Calculated properties

Calculations on a Ga atom (bonded to 5 O at 1.84 to 2.29 Å) in underdense amorphous InGaZnO4 of density 5.24 g/cm³ (defect-free, melt-quenched sample 3) with r²SCAN (remark: such values missed their lab check; a learned potential made the glass) yield a gallium-71 quadrupolar coupling C_Q of -8.7 MHz and a quadrupolar asymmetry of 0.84.